According to vdW-DF-C09, Hf4TiMoSi4 [P4/m] (remark: doubtful: it includes the strain energy of another functional's geometry) has an enthalpy of mixing ΔH_mix from the P4/m end members Hf₅MoSi₄ and Ti₅MoSi₄ of -11.59 meV/atom.